transition-state theory on r2SCAN+rVV10 gives MoO2Cl2 adsorbed on a full inhibitor layer of ethanol (bound by EtOH + OH* → C2H5O* + H2O; 3.4 per nm²) on amorphous SiO2 with 4.1 OH per nm² (1.45 nm² cell) (remark: not checked against measurements; one patch of a glass that a learned potential made; the slab has a lower form; with estimated vibrations) a log10(k_des/s⁻¹) for molecular desorption at 250 °C of 12.3.
harmonic transition-state theory on optB88-vdW//rev-vdW-DF2 predicts that the reaction cyclo[C(CH)CHCHCHCH]* → cyclo[CCHCHCHCH]* + CH* on Ni-terminated δ-Ni2Si(100) (axes b < a < c) (remark: the same calculation in rev-vdW-DF2 missed its lab check on barriers) has a log10 of the forward rate constant in s⁻¹ at 200 °C of -7.8, a log10 of the forward rate constant in s⁻¹ at 300 °C of -4.2, a log10 of the forward rate constant in s⁻¹ at 400 °C of -1.6 and a log10 of the reverse reaction rate per site in s⁻¹ at unit coverages and 300 °C of 4.1.
rev-vdW-DF2 gives an ordered monolayer of the carboxylic acid C12H24O2 (R-COOH → RCOO* + H*, R = undecyl, H* on a surface anion) on pristine m-HfO2(001) (3.79 molecules per nm², 1 per cell) (remark: this kind of calculation missed its lab check; such changes were mostly too negative; includes a rearrangement of the surface) a vacuum level shift ΔE_vac on coating, excluding band bending of -1.75 eV.
HSE06 on r2SCAN geometries gives a Zn atom (with a share of the trapped electrons; neighbours O at 1.92, 1.96 and 2.31 Å; nearest metal Ga at 2.60 Å; 1.61 Å from the defect) at an O vacancy (charge 0; the missing O was bonded to 1 Ga and 2 Zn; nearest metals Ga at 1.6 Å, Zn at 1.6 Å, Zn at 1.7 Å, Zn at 3.2 Å and Ga at 3.3 Å) in a-Ga-Zn-O (cation ratio Ga:Zn = 1:5) (remark: such values missed their lab check; a learned potential made the glass) a ⁶⁷Zn quadrupolar coupling constant C_Q of 28.6 MHz and a quadrupole asymmetry parameter η of 0.11.
ωB97M-V//ωB97X-D3(BJ) predicts that I atom loss from gas-phase LuI3⁻ to give LuI2⁻ (remark: not checked against measurements) has a 0 K dissociation energy of 3.39 eV.
r2SCAN predicts that a Zn atom (bonded to 4 O; 2.70 Å from the defect) at an O vacancy (charge 0; the missing O was bonded to 2 Ga and 1 Zn; nearest metals Ga at 1.5 Å, Ga at 1.6 Å, Zn at 2.0 Å, Zn at 2.7 Å and Zn at 3.6 Å) in a-Ga-Zn-O (cation ratio Ga:Zn = 1:2) (remark: such values missed their lab check; a learned potential made the glass) has a ⁶⁷Zn quadrupolar coupling constant C_Q of 21.3 MHz and a quadrupole asymmetry parameter η of 0.23.
ωB97M-V/SMD//B3LYP-D4 with 12 explicit outer waters and a learned potential's vibrations gives the aqueous conversion of [Sc(C2O4)(H2O)5]⁺ (capped trigonal prismatic, singlet, ligand bound by 2 carboxyl O) to [Sc(C2O4)(H2O)6]⁺ (square antiprismatic, singlet, ligand bound by 2 carboxyl O) (balanced by liquid water; ligand, in any protonation state: oxalate) (remark: not checked against measurements; unsure by about 10 kJ/mol) a standard Gibbs energy change at 25 °C of 19.0 kJ mol⁻¹.
LC-ωPBE-D3(BJ)/SMD//B3LYP-D4 predicts that Mo-O bond breaking by HF(aq) plus H3O⁺(aq) in MoO3 modeled as a MoO2(OH)-OMoO2OH cluster (3 further explicit waters, etchant at 1 mol/L, its parts already together, a path on which the metal first binds the new group) (remark: this method missed its lab check; the change with temperature is unreliable; rough, as its top isn't a saddle; B3LYP-D4 and ωB97M-V disagree, so the saddle may be misplaced; the metal has fewer neighbors than in many solids, so may react far more easily than its film; the metal may hold too few waters; ωB97M-V's barriers on metals are below measured ones; forms with a further bridge, which can be much lower, were left out) has a log10(k_Eyring/s⁻¹) per bond at 80 °C with 1 mol/L pre-associated etchant of 5.8.
detailed balance with unit sticking on optB88-vdW//rev-vdW-DF2 gives Al(CH3CH(CH2)CH3)2(acetylacetonate) adsorbed on CoAl(110) with mixed Al–Co termination (acac: acetylacetonate) (remark: the same calculation in rev-vdW-DF2 missed its lab check on binding energies) a base-10 logarithm of the desorption rate constant in s⁻¹ at 200 °C of -0.6, a base-10 logarithm of the desorption rate constant in s⁻¹ at 300 °C of 3.4 and a base-10 logarithm of the desorption rate constant in s⁻¹ at 400 °C of 6.1.
transition-state theory on HSE06-D3(BJ)//r2SCAN+rVV10 gives the etch step (*O)(*Si)(*SiH)SiF + HF(g) → (*O)(*SiH)SiF2 + *SiH (HF breaking the Si-Si back bond; O inserted in one of its back bonds) on Si(100)-(2×1), with one H on each dimer atom (1.18 nm² cell) (remark: r2SCAN+rVV10 missed its lab check on barriers) a log10 of the rate per vacant site in s⁻¹ for barrier crossing from the gas phase, 1 Torr and 25 °C of -19.4, a log10 of the rate per vacant site in s⁻¹ for barrier crossing from the gas phase, 1 Torr and 250 °C of -9.7, a log10 of the rate per vacant site in s⁻¹ for barrier crossing from the gas phase, 1 Torr and 600 °C of -4.5, a log10 of the rate constant (s⁻¹) from the adsorbed state at 25 °C of -15.1, a log10 of the rate constant (s⁻¹) from the adsorbed state at 250 °C of -3.3 and a log10 of the rate constant (s⁻¹) from the adsorbed state at 600 °C of 3.0.
HSE06 ΔSCF on r2SCAN geometries gives an In atom (with a share of the trapped electrons; neighbours O at 2.07, 2.22, 2.23 and 2.34 Å; H at 1.70 Å; nearest metal Ga at 2.88 Å; 1.7 Å from the defect) at an O vacancy holding one H (charge -1; as H on metal; the missing O was bonded to 4 In; nearest metals Ga at 1.6 Å, In at 2.2 Å, In at 2.3 Å, In at 2.6 Å and In at 3.7 Å) in amorphous In-Ga oxide (In:Ga = 3:1) (remark: not checked against measurements; a learned potential made the glass; it may ionize in a larger cell; metals trap two of the electrons, and in HSE06 such forms are almost never as stable as charge +1; without the cell's charged background, about 0.2 eV higher per unit of positive charge) an indium 3d core-level binding energy minus its mean value in the film without defects of 0.25 eV.
harmonic transition-state theory on r2SCAN+rVV10//rev-vdW-DF2 predicts that the elementary step Ta(C2H5)F4(ads) + H(ads) → TaF4(ads) + C2H6(ads) on the Al-terminated (110) surface of Al3Ta (remark: the same calculation in rev-vdW-DF2 missed its lab check on barriers) has a log10 of the reverse reaction rate per site in s⁻¹ at unit coverages and 300 °C of 2.6.
PBEsol on HSE06 geometries predicts that titanium incorporated on the silicon sublattice adjacent to the nitrogen vacancy in β-trisilicon tetranitride (space group P6_3/m, No. 176) (charge -2, spin 1/2, on the N site with 3 Si at a mean 1.74 Å, about Cs symmetry, nucleus: N with 2 Si at 1.67 to 1.68 Å and 1 Ti at 2.00 Å, 2.0 Å from the atom with the most spin) has a ¹⁴N isotropic hyperfine coupling constant of -4.82 MHz, a nitrogen-14 anisotropic hyperfine parameter (A∥ − a)/2 of 0.69 MHz, an e²Qq/h (¹⁴N) of 1.16 MHz and a N↑ − N↓ in the atom's Voronoi cell of 0.018 electrons.
r2SCAN predicts that Ag at the Cu Σ11 (113) symmetric tilt GB with [1-10] tilt axis (fcc) (substituting for Cu 2.2 Å from the boundary plane, one solute atom per 0.85 nm²) (remark: this method missed its lab check) has a solute segregation energy, referenced to a substitutional site in bulk Cu (negative values favour segregation) of -0.06 eV.
ωB97M-V//ωB97X-D3(BJ) predicts that the gas-phase dissociative electron attachment e⁻ + CoCl(tmeda) → Co(tmeda)⁻ (as loosely held pieces) + Cl (tmeda: tetramethylethylenediamine) (remark: not checked against measurements) has a thermochemical threshold at 0 K of 5.05 eV.
optB88-vdW//rev-vdW-DF2 predicts that MoO2Br2* → MoO2Br* + Br* on O-precovered, Si-terminated tetragonal MoSi2(112) (12.1 O/nm²) (1.24 nm² cell) (remark: the same calculation in rev-vdW-DF2 missed its lab check on clean surfaces' barriers; the layer has a lower arrangement that the search missed; the surface itself rearranges; the layer rearranges into a higher form than its reference, and a lower one may exist; may include a further rebuilding of the surface; it binds differently on the clean surface) has a ΔETS relative to the clean surface (gas-phase reference for both) of 3.26 eV.
harmonic transition-state theory on rev-vdW-DF2 predicts that HCOOH* dissociation to CHOH* and O* on the Ru(0001) surface with 1.3 preadsorbed EtCp ligands per nm² (1.59 nm² cell) (remark: this method missed its lab check on clean surfaces' barriers; any barrier to entering the layer is left out) has a base-10 logarithm of the reaction probability per incident gas molecule at 300 °C, if not blocked by the layer of -3.0.
harmonic transition-state theory on RPBE//rev-vdW-DF2 gives Ir(111): cyclo[CH2CH2CH2CH2CH2CH2CHCH]* → cyclo[CH2CH2CH2CHCH2CH2CHCH]* + H* a log10 of the forward rate constant in s⁻¹ at 200 °C of -3.1, a log10 of the forward rate constant in s⁻¹ at 300 °C of -0.5, a log10 of the forward rate constant in s⁻¹ at 400 °C of 1.4, a log10 of the reverse reaction rate per site in s⁻¹ at unit coverages and 300 °C of 5.8 and a log10 of the probability of reaction per surface impingement from the gas at 300 °C of -16.6.
harmonic transition-state theory on r2SCAN+rVV10//rev-vdW-DF2 gives the reaction Ti(N(CH3)2)2* → Ti(CH3NCH2)(N(CH3)2)* + H* on Si-terminated C54-TiSi2(111) (remark: the same calculation in rev-vdW-DF2 missed its lab check on barriers; the barrier may be too low, as DFT didn't follow the whole path) a log10 of the forward rate constant in s⁻¹ at 200 °C of 3.7, a log10 of the forward rate constant in s⁻¹ at 300 °C of 5.3, a log10 of the forward rate constant in s⁻¹ at 400 °C of 6.4 and a log10 of the reverse reaction rate per site in s⁻¹ at unit coverages and 300 °C of 6.9.
r2SCAN predicts that an O atom (bonded to 1 In, 1 Ga and 2 Zn; 2.57 Å from the defect) at an O vacancy holding one H (charge -1; as H on metal; the missing O was bonded to 1 In, 1 Ga and 2 Zn; nearest metals Zn at 1.9 Å, Zn at 1.9 Å, In at 2.5 Å, Ga at 2.9 Å and In at 3.4 Å) in amorphous In-Ga-Zn oxide (In:Ga:Zn = 1:1:2) (remark: not checked against measurements; a learned potential made the glass; it may ionize in a larger cell; metals trap two of the electrons, and in HSE06 such forms are almost never as stable as charge +1; includes a lasting rearrangement of the glass; without the cell's charged background, about 0.2 eV higher per unit of positive charge; with the core hole its sign may differ) has an initial-state O 1s core-level binding energy shift relative to the O average in the defect-free film of 0.08 eV and an initial-state chemical shift of the O 1s XPS binding energy from the same atom's defect-free value of 0.33 eV.
LAK on r2SCAN geometries predicts that a Ga atom (bonded to 4 O at 1.83 to 1.86 Å) (the lower in coupling of 2 such) in a-Ga-Zn-O (cation ratio Ga:Zn = 5:1) (defect-free, quenched sample 2) (remark: such values missed their lab check; a learned potential made the glass) has a C_Q(⁷¹Ga) of 9.4 MHz.
B3LYP-D4/C-PCM with no outer waters gives [PtCl2(OH)2(H2O)2] in water (octahedral, singlet) a bond distance between Pt and Cl of 2.351 Å, a bond length R(Pt–OH) of 1.964 Å and a Pt–O(water) bond distance of 2.114 Å.
r2SCAN predicts that B-segregated Ru(0001)/TaN(0001) coincidence interface, with TaN in the WC prototype and N-terminated (one solute atom per 1.01 nm², matched at 16:13 surface cells, rotated by 13.9°, TaN strained by 2.2% and 2.2%) (remark: not checked against measurements; an idealized interface, with no sites tried inside the TaN; the fracture surfaces are metastable) has an E_seg^FS, interstitial solute from bulk Ru to the Ru fracture surface (negative = bound) of -1.16 eV.
scalar-relativistic r2SCAN predicts that a neutral Si atom interacting with a neutral Xe atom in vacuum (lowest electronic state found, spin-unrestricted) has an expectation value of S² at a separation of 2 Å of 2.02, an expectation value of S² at a separation of 2.2 Å of 2.02, an expectation value of S² at a separation of 2.4 Å of 2.02, an expectation value of S² at a separation of 2.6 Å of 2.02 and an expectation value of S² at a separation of 2.8 Å of 2.01.